Computed values

Formula & Symmetry & Theory & Remark & ΔE_mix vs. P6/mmm TiB₂ and P6/mmm NbB₂ [meV/atom] \\
\hline
B₆Nb₂Ti & R3̄m, rhombohedral & DFT (r2SCAN) & doubtful: it includes the strain energy of another functional's geometry & -19.75 \\